Formula & Symmetry & Case & Functional & Remark & Surface energy [J/m²] \\
\hline
CuIrS$_2$(11$\bar{2}$0) surface & R$\bar{3}$m & t$_{film}$ = 10.7 Å & optB86b-vdW & doubtful: it includes the strain energy of another functional's geometry & 1.19 \\
Mg$_2$LaSnGe(100) surface & I4mm & t$_{film}$ = 8.8 Å & DFT (PBEsol) & - & 1.09 \\
Pt$_2$Pd$_7$(10$\bar{1}$0) surface & P$\bar{6}$2m & t$_{film}$ = 6.6 Å & r2SCAN meta-GGA & - & 1.61 \\
Mg2Zn2S3Te & Cm & (010) surface, 10.0 Å film & r2SCAN meta-GGA & - & 0.41 \\
Mg13Mn & C2/m & (110) surface, 14.2 Å film & PET-OMat-S (machine-learned potential) & not the ground state & 0.60 \\
SrAgO$_2$(110) surface & C2/m & t$_{film}$ = 8.6 Å & DFT (PBEsol) & - & 1.20 \\
Hg$_3$Se$_2$Te(010) surface & Cc & t$_{film}$ = 13.3 Å & PET-OMAD-S+D3(BJ) (machine-learned potential) & - & 0.37 \\
NbRh & Pmma & (001) surface, 4.8 Å film & r2SCAN meta-GGA & - & 2.15 \\
Ca2LaGa6 & P6/mmm & (10-10) surface, 6.4 Å film & PET-MAD-S 1.6 (machine-learned potential) & - & 1.17 \\
Sc$_6$Zr$_2$Ag(10$\bar{1}$0) surface & P$\bar{6}$2m & t$_{film}$ = 7.3 Å & HSE06 hybrid DFT & doubtful: it includes the strain energy of another functional's geometry & 1.55 \\
ZrRhGa(10$\bar{1}$0) surface & P$\bar{6}$2m & t$_{film}$ = 12.5 Å & DFT (PBEsol) & - & 2.18 \\
Ca4ZnAl & P4/mmm & (110) surface, 13.0 Å film & DFT (PBEsol) & - & 0.66 \\
Mn$_4$NiAuN$_2$(11$\bar{2}$0) surface & P$\bar{6}$m2 & t$_{film}$ = 7.0 Å & SevenNet-0 (machine-learned potential) & - & 1.00 \\
SrLaSi$_4$(100) surface & I$\bar{4}$m2 & t$_{film}$ = 6.6 Å & DFT (PBEsol) & - & 1.06 \\
Ru5GeSi4 & P4/mmm & (110) surface, 6.2 Å film & AM05 & doubtful: it includes the strain energy of another functional's geometry & 2.06 \\
MnCr$_2$TaO$_8$(100) surface & Cmmm & t$_{film}$ = 9.5 Å & DFT (PBEsol) & not the ground state & 0.96 \\
CaPd$_2$GeSi(100) surface & I4mm & t$_{film}$ = 4.2 Å & HSE06 hybrid DFT & doubtful: it includes the strain energy of another functional's geometry & 1.08 \\
ordered CdS$_{0.4}$Se$_{0.6}$(100) surface & C2 & t$_{film}$ = 18.9 Å & r2SCAN meta-GGA & - & 0.73 \\
ZrTi$_2$In$_5$(100) surface & I4/mmm & t$_{film}$ = 6.4 Å & r2SCAN meta-GGA & - & 1.27 \\
ordered CdSe$_{0.5}$Te$_{0.5}$(010) surface & Cm & t$_{film}$ = 8.9 Å & PET-MAD-S 1.6+D3(BJ) (machine-learned potential) & - & 0.37 \\
LiAuS$_2$(100) surface & C2/m & t$_{film}$ = 13.4 Å & BEEF-vdW & - & 0.26 \\
Fr$_2$Zn$_2$Te$_3$(010) surface & C2/m & t$_{film}$ = 4.5 Å & DFT (PBEsol) & doubtful: the cells may differ in a second way, such as a distortion that only some of them made, so their differences needn't come from the stated change & 0.16 \\
InGa$_3$PAs$_3$(11$\bar{2}$0) surface & R3m & t$_{film}$ = 10.1 Å & SOGGA & doubtful: it includes the strain energy of another functional's geometry & 0.63 \\
Y$_3$IrO(100) surface & Cmcm & t$_{film}$ = 7.3 Å & DFT (PBEsol) & - & 1.23 \\
Pd$_2$Cu(110) surface & I4/mmm & t$_{film}$ = 9.6 Å & r²SCAN+SOC & doubtful: it includes the strain energy of another functional's geometry & 1.76 \\
VCr(110) surface & Imma & t$_{film}$ = 7.0 Å & DFT-LDA & doubtful: it includes the strain energy of another functional's geometry & 3.75 \\
Co$_4$ZnGa$_3$(110) surface & P4/mmm & t$_{film}$ = 4.0 Å & PET-OMat-S (machine-learned potential) & - & 1.47 \\
CaBSi(11$\bar{2}$0) surface & P$\bar{6}$m2 & t$_{film}$ = 8.8 Å & r2SCAN meta-GGA & - & 1.49 \\
Zr2Cu & I4/mmm & (110) surface, 11.3 Å film & r2SCAN meta-GGA & - & 1.84 \\
Nb$_2$Ti$_3$C$_5$(100) surface & C2/m & t$_{film}$ = 17.8 Å & HSE06 hybrid DFT & doubtful: it includes the strain energy of another functional's geometry & 3.97 \\
Y5RuAg4 & P4/mmm & (101) surface, 10.3 Å film & BEEF-vdW & doubtful: it includes the strain energy of another functional's geometry & 1.22 \\
ScBiO$_3$(100) surface & Pnma & t$_{film}$ = 8.8 Å & HSE06 hybrid DFT & - & 0.87 \\